DFT results

Formula & Space group & Case & Functional & Workfunction [eV] & experiment \\
\hline
MnP-type NiSi & Pnma & (001) surface, 8.3 Å film & r2SCAN meta-GGA & 4.55 & NiSi (Pnma): work function = 4.84 eV (approximate value) \\